Computed values

α-cristobalite SiO$_2$ (101) with a trimethylsiloxy grafting density of 2.4 nm⁻² and a surface OH density of 2.4 nm⁻², S atom (in Cl2OS; bonded to O and 2 Cl, and to C of the surface) of reacted SOCl2 (turned into CH3Cl2OS (with CH3 from the slab, on Si)), θ = 0.61 nm⁻² / r2SCAN+rVV10 (remark: one of several forms of this termination; other products may be lower) / S–O bond length: 1.67 Å / shortest S–Cl bond: 2.06 Å / longest S–Cl bond length: 2.43 Å / distance from adsorbate S to the bonded surface C atom: 1.80 Å / perpendicular height above the outermost heavy atom of the adsorbate-free substrate: -0.5 Å